First-principles data

A Ga substitutional on Al (Ga_Al) (5-fold site) in intermetallic BaAuAl6 in P4/mmm (1 of 24 replaced) was studied in SevenNet-l3i5 (machine-learned potential), where its substitution energy equals -0.5 eV. A Pd substitutional on Pt (Pd_Pt) in intermetallic Zr2PtNi2 in P4/mbm (1 of 6 replaced) was studied in r2SCAN+rVV10+SOC, where its substitution energy equals 0.8 eV. A Co substitutional on Pd (Co_Pd) (site 2 of 4) in intermetallic Pd9AgSn2 in P4/mmm (1 of 18 replaced) was studied in r2SCAN meta-GGA, where its substitution energy equals 0.8 eV. Within HSE06 hybrid DFT, a Hf substitutional on vanadium (Hf_V) (site 2 of 4) in calcium vanadium oxide CaV4O10 in Pm (1 of 8 replaced) (remark: doubtful: it includes the strain energy of another functional's geometry) is found to have a substitution energy of -1.3 eV. Within HSE06 hybrid DFT, an Au substitutional on Pt (Au_Pt) (site 2 of 3) in intermetallic SrPt3 in C2/m (1 of 27 replaced) (remark: doubtful: it includes the strain energy of another functional's geometry) is found to have a substitution energy of 0.1 eV. Within DFT (PBEsol), a Te substitutional on Se (Te_Se) (site 4 of 4) in MgCd2SSe2 in Cm (1 of 12 replaced) is found to have a substitution energy of 0.7 eV. Within r2SCAN meta-GGA, a Pb substitutional on Al (Pb_Al) in Al2B5N7 in C2 (1 of 6 replaced) is found to have a substitution energy of 10.4 eV. A Pb substitutional on Ti (Pb_Ti) in L12 TiPt3 in Pm-3m (1 of 8 replaced) was studied in rMS-RPBEl (remark: doubtful: it includes the strain energy of another functional's geometry), where its substitution energy equals 3.6 eV.